Calculated properties

According to r²SCAN+U, Ba4UTi3O12 (space group I4/mmm) has an electron density of states mass of 3.0 m_e, an effective density of conduction states at 300 K of 1.3e+20 per cm³, a distance to the next conduction band of its spin of 0.00 eV, a hole mass of 1.6 m_e, a hole density of states mass of 2.8 m_e and an effective density of valence states at 300 K of 1.2e+20 per cm³.